Computed values

## hexagonal Th2Mg3Bi3 in P63/mcm, no. 193
r²SCAN+rVV10 results
formation enthalpy: -0.30 eV/atom